Computed values

demicheleite-(Cl) (bismuth sulfide chloride) (gap: HSE06, wavelength: 900, thickness: 500) was studied in PBE with spin-orbit coupling, by independent particles and with the shift to HSE06's gap, at 900 nm, where its refractive index at 900 nm including spin-orbit coupling (for photon energies below the direct gap) equals 3.04 and its birefringence at 900 nm (if below the direct band gap, with SOC) equals 0.297.